Simulation summary

Crystal; Symmetry; System; Theory; Result
orthorhombic inverse perovskite Sr₃SiO; -; mobile electrons; HSE06 with spin–orbit coupling; "Seebeck coefficient at 600 K (doping 1e+18 per cm³) -476 μV/K; Seebeck coefficient at 600 K (doping 1e+19 per cm³) -287 μV/K; Seebeck coefficient at 600 K (doping 1e+20 per cm³) -129 μV/K"
rhombohedral Sr₃BiO₆; R3̄; -; DFT-r2SCAN; "rms displacement along one axis at 0 K (Sr) 0.041 Å; rms displacement along one axis at 0 K (Bi) 0.031 Å; rms displacement along one axis at 0 K (O) 0.063 Å"
Mg3Ga2S6; R3; holes; HSE06 with spin–orbit coupling; "Seebeck coefficient at 300 K (doping 1e+18 per cm³) 656 μV/K; Seebeck coefficient at 300 K (doping 1e+19 per cm³) 457 μV/K; Seebeck coefficient at 300 K (doping 1e+20 per cm³) 260 μV/K; Seebeck coefficient at 300 K (doping 1e+21 per cm³) 80 μV/K"
cubic Pt₂Sc₂O₇; Fd3̄m; mobile electrons; r2SCAN with spin–orbit coupling; "highest power factor over relaxation time (300 K) 8.5 ×10¹⁰ W/(m K² s); highest power factor over relaxation time (600 K) 21 ×10¹⁰ W/(m K² s); highest power factor over relaxation time (900 K) 33 ×10¹⁰ W/(m K² s)"